the tetragonal AlTaTiW(110) surface (P4mm) (6.9 Å film) was studied in DFT (PBEsol), where its work function Φ equals 4.81 eV.